Within r2SCAN, for the best-conducting or the mean polarisation, orthorhombic Sr2TlN (strontium thallium nitride) (Cmcm, #63) is found to have an energy of the lowest plasmon for the best-conducting or the mean polarisation of 9.35 eV.

Within r2SCAN+rVV10, for the best-conducting or the mean polarisation, ScRuP (P-62m) (wavelength: 633, thickness: 10) is found to have an energy of the lowest plasmon for the best-conducting or the mean polarisation of 20.48 eV and a photon energy at which transitions between bands give an ε2 of 1 for the best-conducting or the mean polarisation of 0.39 eV.

rhombohedral Na4BaTe2 (sodium barium telluride) (R3m, #160) was studied in r2SCAN+rVV10, for the best-conducting or the mean polarisation, where its energy of the lowest plasmon for the best-conducting or the mean polarisation equals 1.49 eV.

rhombohedral AgSn5Sb3P (R3m, #160) (wavelength: 633, thickness: 10) was studied in r2SCAN, for the best-conducting or the mean polarisation, where its energy of the lowest plasmon for the best-conducting or the mean polarisation equals 14.73 eV.

orthorhombic Ba-Pd-Bi compound BaPdBi2 (Cmcm, #63) was studied in r2SCAN+rVV10, for the best-conducting or the mean polarisation, where its energy of the lowest plasmon for the best-conducting or the mean polarisation equals 10.55 eV.

tetragonal ditantalum boride (Ta2B) (I4/mcm, #140) was studied in r2SCAN, for the best-conducting or the mean polarisation (remark: above a zero of ε1 at 2.12 eV that is too damped to count), where its energy of the lowest plasmon for the best-conducting or the mean polarisation equals 22.72 eV.

Within r2SCAN, for the best-conducting or the mean polarisation, cubic Li2NiSb (lithium nickel antimonide) (F-43m, #216) is found to have an energy of the lowest plasmon for the best-conducting or the mean polarisation of 2.00 eV.

orthorhombic K-Cd-Tl compound KCdTl (Imma, #74) was studied in r2SCAN, for the best-conducting or the mean polarisation, where its energy of the lowest plasmon for the best-conducting or the mean polarisation equals 8.50 eV.

Within r2SCAN, for the best-conducting or the mean polarisation, tetragonal Mg-V-Pt compound Mg3VPt4 (I4/mmm, #139) (wavelength: 633, thickness: 10) is found to have an energy of the lowest plasmon for the best-conducting or the mean polarisation of 15.44 eV.

Within r2SCAN, for the best-conducting or the mean polarisation, monoclinic Ca4In3Ge4 (calcium indium germanide) (C2/m, #12) is found to have an energy of the lowest plasmon for the best-conducting or the mean polarisation of 12.84 eV.

tetragonal BaNb2O5 (barium niobium oxide) (I4_1/amd, #141) (wavelength: 633, thickness: 10) was studied in PBEsol, for the best-conducting or the mean polarisation, where its energy of the lowest plasmon for the best-conducting or the mean polarisation equals 2.13 eV.

Within PBE, for the best-conducting or the mean polarisation, trigonal K-Ba-Au compound KBa2Au3 (P-3m1, #164) (wavelength: 633, thickness: 10) is found to have an energy of the lowest plasmon for the best-conducting or the mean polarisation of 8.65 eV.